Simulation summary

r2SCAN+rVV10 predicts that an O vacancy near the interface of amorphous HfO2 on single-layer WS2 (4.3 Å from interface 2 in a-HfO2, coordinated by 4 Hf) (remark: one site in one model; one charge is only metastable; the same calculation in HSE06 missed its lab check) has an ε(+1/0) − E_VBM (monolayer WS2) of 2.27 eV.